Cu$_{2}$Ge [Pnma]
functional: TM
remark: doubtful: it includes the strain energy of another functional's geometry
heat of formation: -0.01 eV per atom

SrPbHf$_{2}$O$_{6}$ [Imm2]
functional: MACE-MPA-0 (machine-learned potential)
atomic volume: 14.1 A^3/atom

VMo$_{3}$ [Fm-3m], under 5 GPa
functional: DFT-HSE06
near-Fermi-level density of states (DOS, window half-width ≈ 0.2 eV): 0.425 states/eV per atom
mean Fermi velocity ⟨v$_{F}$⟩: 8.147 10⁵ m/s
shear modulus (VRH average): 123.8 GPa
modulus of elasticity (Hill average): 325.6 GPa
second-order elastic constant C$_{11}$: 535.6 GPa
second-order elastic constant C$_{12}$: 172.3 GPa

La$_{2}$AlO$_{2}$ [I4/mmm]
functional: DFT-HSE06
remark: without LO-TO splitting
top zone-centre optical mode: 447 cm-1

Y4PdAl3 [Pmm2]
functional: DFT-r2SCAN
near-Fermi-level density of states (DOS, window half-width ≈ 0.2 eV): 0.745 states/eV per atom

SiHF$_{3}$ [P6$_{3}$], under 8 GPa
functional: TASK
remark: doubtful
electron band mass: 2.74 m0

RbSeO$_{2}$F [P2$_{1}$/m], biaxially strained by -1.6% in the (001) plane
functional: HSE03
calculated direct gap E$_{g}$,dir: 4.907 eV

MgAuB$_{4}$ [P6/mmm]
functional: MS2
heat of formation: 0.22 eV per atom

MnCo2Ge [Fm-3m], +1.6% biaxial strain in the (001) plane
functional: PET-OMat-S (machine-learned potential)
strain energy: 4.408 meV/atom
mean biaxial stress (tension positive): 3.806 GPa

α-O, initialized in the C2/m phase
functional: optB86b-vdW
magnetic moment per atom: 1.00 μ_B/atom

CuAg$_{6}$Sn$_{2}$ [P-62m]
functional: DFT-PBEsol
atomic volume: 17.8 A^3/atom

CsGaCdCl$_{6}$ [P312]
functional: DD-PBE0
calculated band gap: 6.70 eV

C$_{16}$H$_{28}$N$_{2}$O$_{2}$Hg [C2]
functional: r²SCAN+D3(BJ)
calculated band gap: 2.89 eV

MnSeO$_{4}$ [Cmcm], -2.25% biaxial strain parallel to (001), zero out-of-plane strain
functional: CHGNet 0.3.0 (machine-learned potential)
strain energy: 5.325 meV/atom
mean biaxial stress (tension positive): -2.963 GPa

Hf$_{3}$NbFe$_{4}$ [P4/mmm]
functional: DFT-HSE06
remark: doubtful: it includes the strain energy of another functional's geometry
heat of formation: 0.15 eV per atom

Ga4Al4P5As3 [P3m1]
functional: PET-OMat-S (machine-learned potential)
compression modulus: 72 GPa